DFT results

At the WC level, SrMnWO6 (space group P312) shows a largest spin moment on one atom of 2.679 μB. According to MACE-MPA-0 (machine-learned potential), W₂Ir₄CuNi (space group P4/nmm) has a lowest optical phonon at the zone centre (negative if imaginary) of 59.62 cm⁻¹. According to r2SCAN, Ba₂SnSe₂S₂ (space group P2₁/m) has a mean electron effective mass of 0.43 m_e. According to r2SCAN, MgCu₂SiSSe₃ (space group Cm) has a computed band gap of 1.46 eV. At the HSE06+D3 level, C₈H₂₀AuF₆N₄P (space group C2/m) (pressure: 3 GPa) (remark: doubtful) shows a hole mass (harmonic mean over directions) of 2.762 m_e. According to PBEsol, Zr4NO (space group I41md) (-3% uniaxial strain along [001]) has a computed band gap of 0.00 eV. At the WC level, In₄Pb (space group P3̄m1) shows a volume of 27.2 Å³/atom. According to r2SCAN+D3(BJ), cyclohexaselenium (Se) (pressure: 3 GPa) (remark: doubtful) has a mean electron effective mass of 0.28 m_e. At the evGW@r2SCAN level, MgHgZn₄Te₆ (space group P3m1) shows a computed smallest direct gap of 1.711 eV. At the MACE-MPA-0 (machine-learned potential) level, Zn₅CdSiO₈ (space group Immm) shows a shear modulus (Hill average) of 40.26 GPa, a Young's modulus (Hill average) of 110.7 GPa, a Poisson's ratio (Hill average) of 0.375, a longitudinal speed of sound in a polycrystal of 5.801 km/s, a transverse speed of sound in a polycrystal of 2.595 km/s and an elastic Debye temperature of 391.6 K. At the PBEsol level, La₂Pt₂Pd₄B (space group I4/mmm) shows a volume of 17.0 Å³/atom. According to optB86b-vdW, Pd2Cd (space group C2/m) (on the lattice of Pd2In) has a density of states within about 0.2 eV of the Fermi level of 0.449 states/eV per atom. According to PBEsol, Na2SiMoN4 (space group I-4) (+3% biaxial strain in the (001) plane) (remark: doubtful) has a hole mass (harmonic mean over directions) of 1.679 m_e. At the r2SCAN level, Sr4Ni3PdIn4 (space group Pm) (+1% biaxial strain in the (010) plane) (remark: doubtful) shows an energy relative to the unstrained cell of 0.816 meV/atom. According to r2SCAN, Hg₂AgSb (space group Amm2) (remark: doubtful) has a computed band gap of 0.00 eV. At the PBEsol level, Co₃NiAl₂ (space group Cm) (ε_biax = +1.6% in the (100) plane, all other strains zero) shows a density of states within about 0.2 eV of the Fermi level of 1.100 states/eV per atom, a spin polarisation near the Fermi level of -44.17 %, a largest spin moment on one atom of 1.185 μB, an energy relative to the unstrained cell of 6.211 meV/atom and a mean in-plane stress, positive in tension of 5.343 GPa. At the PBEsol level, Ca₂CdO₂I₂ (space group C2/m) shows a lowest optical phonon at the zone centre (negative if imaginary) of 53.64 cm⁻¹, an onset of strong absorption (10 per μm) of 3.726 eV, a reflectance at 589 nm of 17.28 %, a refractive index at 589 nm of 2.423, an extinction coefficient at 589 nm of 0.000 and a refractive index at 193 nm of 2.052. At the BLYP level, TiPtSi2 (space group Pmmm) (-2% uniaxial strain along [010]) shows a computed band gap of 0.00 eV. According to PBEsol, MnCuCo₄Sn₂ (space group P4/mmm) (-0.75% equibiaxial strain in (001)) has a volume of 12.7 Å³/atom. According to SCAN+rVV10, WPtGe (space group Pnma) (on the lattice of TiPtGe) has a density of states within about 0.4 eV of the Fermi level of 0.479 states/eV per atom. According to vdW-DF3-opt2, Zr₂TiS₃Se₃ (space group R3) (uniaxial strain ε = -1% along [112̄0]) (remark: doubtful: the gap is so narrow that the bands may be crossed or inverted) has a computed band gap of 0.13 eV. According to PBEsol, FeMn2Si2 (space group Immm) has a formation energy of -0.27 eV/atom. According to MACE-MPA-0 (machine-learned potential), La2PtNi3 (space group R-3m) has a bulk modulus of 104 GPa. According to MS-B86bl, TaVSi (space group P4/nmm) has a computed band gap of 0.00 eV.